First-principles data

formula  space group  system  method  remark  result  lab value
Sn2PtS3Se3  -  V_Se^0 defect (site 1 of 3) in a sheet, 27-atom supercell  HSE06@PBE  doubtful  VBM depth below vacuum 5.81 eV  -
Sr-Hg compound SrHg  Pm-3m  Ag_Hg defect, site fraction 1/16  DFT (r2SCAN)  -  ΔE_sub 0.72 eV  -
lanthanum tritelluride  Cmcm  -  vdW-DF-C09  -  formation energy from the elements -1.10 eV atom⁻¹  -
MoVS4 (molybdenum vanadium sulfide)  P-6m2  Fe_V defect, site fraction 1/4  DFT (LDA)  doubtful  total magnetic moment per cell 0.000 Bohr magnetons  -
LiFeP (lithium iron phosphide)  P4/nmm  -  DFT-PBE  -  atomic volume 13.4 Å³/atom  -
HfTi2N3 (hafnium titanium nitride)  P-3m1  vanadium on the Ti site, site fraction 1/8  DFT-PBEsol  -  unit cell dimension a 3.055 Å; length of lattice vector c 7.390 Å; mean distance between the dopant and its 6 nearest neighbours 2.127 Å; change in average atomic volume -0.697 %  -
sodium sulphide  Pnma  -  DFT-PBEsol  -  unit cell dimension a 7.060 Å; b-axis length 4.270 Å; length of lattice vector c 8.325 Å  -
HfTiGeSi3  C2  (100) surface, 8.7 Å film  DFT-PBE  -  E_surf 1.58 J/m2  -
InGa3Se3S  P3m1  V_Ga^0 defect (next to 1 Ga and 3 S), 32-atom supercell, +2% in-plane biaxial strain, (0001)-oriented in the ordered crystal's frame, pure-element reservoirs  PBE+D3(BJ)  -  ΔE_f 2.77 eV  -
Heusler Ni2MnSn  Fm-3m  -  DFT-PBE  -  magnetic moment 1.02 μB/atom  saturation moment per atom = 1.05 μB (L2_1 Heusler)
InGa3AlAs5 (indium gallium aluminum arsenide)  Cm  (010) slab, thickness t = 6.2 Å  HSE06@PBE  -  theoretical direct band gap 1.194 eV  -
hafnia  -  thin (100)-oriented layer, around 10 angstroms thick, outermost oxygen swapped out for selenium  DFT-PBEsol  -  electron affinity χ 4.81 eV  -